Computed values

[PBEsol] RbH4VO2F4 (C2/c), neutral O vacancy, 24-atom cell, from the pure elements: defect formation enthalpy ΔHf = 3.96 eV
[r2SCAN] Ag2InGaTe4 (I-42m), neutral Ag-on-Ga antisite, 32-atom cell, from the pure elements: defect formation enthalpy ΔHf = 1.44 eV
[OFR2] Y3Pd2In3 (P31m), neutral vacant yttrium site (Va_Y), 24-atom cell, from the pure elements (remark: doubtful: it includes the strain energy of another functional's geometry): defect formation enthalpy ΔHf = 3.11 eV
[r2SCAN+D3(BJ)] ZnSnGe2O7 (C2), neutral Zn-on-Ge antisite, 33-atom cell, from the pure elements: defect formation enthalpy ΔHf = 5.04 eV
[r2SCAN] TmBi2O4Cl (P4/mmm), neutral Cl vacancy, 32-atom cell, from the pure elements (remark: doubtful: the cells may be in different spin or electronic states, so their differences needn't come from the stated change): defect formation enthalpy ΔHf = 3.56 eV
[PBEsol] Pt4Pd5Ge4 (P-1), neutral Ge vacancy, 26-atom cell, from the pure elements: defect formation enthalpy ΔHf = 2.13 eV
[r2SCAN] Pd4Ni2Ge2Si (Amm2), neutral palladium-on-silicon antisite (Pd_Si), 36-atom cell, from the pure elements: defect formation enthalpy ΔHf = 3.95 eV
[r2SCAN] ScCoGa3 (Pm-3m), neutral vacant cobalt site (Va_Co), 30-atom cell, from the pure elements: defect formation enthalpy ΔHf = 1.41 eV
[BEEF-vdW] CoNi3CuAl5 (P4mm), neutral nickel-on-copper antisite (Ni_Cu), 40-atom cell, from the pure elements (remark: doubtful: it includes the strain energy of another functional's geometry): defect formation enthalpy ΔHf = -0.98 eV
[HSE06] KP2BiSe6 (P2_1), neutral vacant selenium site (Va_Se) (site 2 of 6), 40-atom cell, from the pure elements: defect formation enthalpy ΔHf = 0.75 eV
[r2SCAN+SOC] TaCu2Al (P4mm), neutral aluminum-on-tantalum antisite (Al_Ta), 32-atom cell, from the pure elements: defect formation enthalpy ΔHf = 0.07 eV
[LDA] MoSiC2 (P1), neutral silicon-on-molybdenum antisite (Si_Mo) (site 1 of 3), 24-atom cell, from the pure elements (remark: doubtful: it includes the strain energy of another functional's geometry): defect formation enthalpy ΔHf = 0.45 eV
[r2SCAN+SOC] Y2Ta2C3 (P-1), neutral yttrium-on-tantalum antisite (Y_Ta), 35-atom cell, from the pure elements (remark: doubtful: it includes the strain energy of another functional's geometry): defect formation enthalpy ΔHf = 1.08 eV
[MS-PBEl] V6RuPd (Pm-3), neutral V-on-Ru antisite, 32-atom cell, from the pure elements (remark: doubtful: it includes the strain energy of another functional's geometry): defect formation enthalpy ΔHf = 1.13 eV
[r2SCAN] MgPt2Ni (P4/mmm), neutral platinum-on-nickel antisite (Pt_Ni), 32-atom cell, from the pure elements: defect formation enthalpy ΔHf = -0.20 eV
[HSE06] Ca2Ir3PdGe4 (P-4m2), neutral oxygen interstitial (O_i), 30-atom cell, from the pure elements (remark: doubtful: it includes the strain energy of another functional's geometry): defect formation enthalpy ΔHf = -1.61 eV